Simulation summary

With r2SCAN meta-GGA, we obtain for YAgAu (space group Cmcm, orthorhombic) a CIELAB lightness of 77, an a* coordinate in CIELAB color space of 2, a b* of 2 and a chroma C* of 3.